Calculated properties

Formula & Space group & Case & Theory & Largest persistent d-electron local moment in the paramagnet [μB] & Largest instantaneous d-shell moment m$_{inst}$ [μB] \\
\hline
Fe2Ge & P-62m & Al substituting for Fe (12-fold site), 1 in 18 & PBEsol+DMFT & 1.985 & 2.406 \\